{"compound": "TaFe2In", "space_group": "Fm-3m", "method": "PBEsol", "electronic density of states near the Fermi level (within about 0.2 eV) [states/eV per atom]": 0.308, "Fermi velocity averaged over the Fermi surface [10⁵ m/s]": 1.843, "Hill shear modulus [GPa]": 117.1, "Young's modulus E in the Hill approximation [GPa]": 298.8, "single-crystal elastic constant C11 [GPa]": 364.6, "single-crystal elastic constant C12 [GPa]": 151.0}